With revPBE, we obtain for Mg3Zn3Te5Se [P31m] (remark: doubtful: it includes the strain energy of another functional's geometry) a formation energy per atom of -0.7 eV atom⁻¹.
With WC, we obtain for a neutral Ta vacancy in TaNbO5 [Pm] (28-atom cell) (remark: doubtful: the moment doesn't fit the electron count, so bands are partly filled on this k-mesh) a net spin magnetic moment per cell of 4.556 μB and a maximum local spin moment of 1.084 μB.
Calculations on the (11-20) surface of SnSi3 [P3m1] (6.0 Å film, hydrogen-capped) with LAK yield an electron affinity (EA) of 2.8 eV.
Calculations on the (010) facet of ordered Hf0.5Zr0.5Si [Pmc21] (5.2 Å film) with PBE (remark: doubtful: it includes the strain energy of another functional's geometry) yield a specific surface energy of 2.3 J m-2.
Calculations on the (100) facet of SrPbZrTiO6 [I-4] (8.6 Å film) with r²SCAN yield a specific surface energy of 1.2 J m-2.
With PBEsol, we obtain for the (110) facet of YScN2 [P4/mmm] (9.5 Å film) (remark: doubtful: it includes the strain energy of another functional's geometry) a specific surface energy of 1.1 J m-2.
Calculations on Ge [Ia-3] with TPSS yield an electronic DOS in a window of about ±0.4 eV centered on the Fermi energy of 0.195 states/eV per atom.
With PBEsol, we obtain for the (100) surface of ZrO2 [P42/nmc] (10.8 Å film) a theoretical minimum direct band gap of 3.442 eV. Measurements on ZrO2 (tetragonal, P42/nmc) find a smallest direct gap of 5.87 eV (film, nanostructure, 5 nm layers in Al2O3 nanolaminate, Al2O3 absorption subtracted, optical transmission and reflection).